rhombohedral AgBiSe2 / r2SCAN+rVV10 / net spin moment 0.00 μB per atom
Ba3La2Ge2Se4 in R-3m, #166 / r2SCAN+rVV10 / net spin moment 0.00 μB per atom
TaON in C2/m / r2SCAN / net spin moment 0.00 μB per atom
KAuAl2Te4 in I4_1/acd, #142 / r2SCAN / net spin moment 0.00 μB per atom
Sc5Pt2Au3PbSn2Bi2 in P63mc / HSE06 / net spin moment 0.00 μB per atom
Ca2PO3N in Pnma, #62 / r2SCAN / net spin moment 0.00 μB per atom
Ag3Sn in Fm-3m, #225 / PBEsol / net spin moment 0.00 μB per atom
Rh2O3(II)-type Al2O3 / r2SCAN / net spin moment 0.00 μB per atom
Ba2Zn2ClF7 in P2_1/m, #11 / r2SCAN / net spin moment 0.00 μB per atom
SiP in C2/m, #12 / HSE06 / net spin moment 0.00 μB per atom
KAs8O12(AsF6) in Pmmm, #47 / HSE06 / net spin moment 0.00 μB per atom
Sc3Re2Ge3 in P6_3/mcm, #193 / r2SCAN / net spin moment 0.00 μB per atom
NaCl-type InSb / r2SCAN+rVV10 / net spin moment 0.00 μB per atom
Sr3BiGaHf4Ge3O20 in C2, #5 / r2SCAN / net spin moment 0.00 μB per atom
V6B14O25NI in R3, #146 / r2SCAN+U (remark: the magnetic order is undecided) / net spin moment 0.38 μB per atom
ScGa3HO5 in C2/m, #12 / HSE06 / net spin moment 0.00 μB per atom
OsIr2Al2Ge5 in I4/mmm, #139 / r2SCAN / net spin moment 0.00 μB per atom
Sr8Zr2Ta19Fe19Co2Sb21S8 in Imm2, #44 / r2SCAN / net spin moment 0.00 μB per atom
CsBaTaWO6 in F-43m, #216 / r2SCAN / net spin moment 0.00 μB per atom
BaMgThTiO6 in Pc, #7 / r2SCAN / net spin moment 0.00 μB per atom
Ge2Si in P4_2/ncm, #138 / r2SCAN / net spin moment 0.00 μB per atom
InMo3Se6 in P-62m / r2SCAN / net spin moment 0.00 μB per atom
α-quartz GeO2 in P3121 / r2SCAN / net spin moment 0.00 μB per atom
VIrGe in F-43m, #216 / r2SCAN+rVV10 / net spin moment 0.00 μB per atom